Calculated properties

Task: estimate the result of a mean-field microkinetic model on rev-vdW-DF2 (worse than guessing on published processes) for thermal ALD of TiSi₂ on Si/Ti-terminated C54-TiSi₂(131) (axes a < b < c) from Ti(N(CH₃)₂)4, then SiH₃CH₃ (doses: 10 Pa for 2 s then 100 Pa for 10 s, with 5 s purges) (remark: this model missed its lab check; the model has no sink for the precursor's carbon, so any that stays limits growth; saturation is unsure, as dense layers rebuild the surface; no growth of TiSi2, with solid C favoured; that may be false, as this functional puts deposition too far uphill).
Answer: net Si deposition per ALD cycle at 400 °C 0.00 atoms/nm² and net Ti deposition per ALD cycle at 400 °C 0.00 atoms/nm²